Simulation summary

Al2SiCN2 (space group P3m1) by HSE06 => calculated least direct gap 4.42 eV
monoclinic BaSO4 (space group P21/m) by PBE => calculated least direct gap 6.01 eV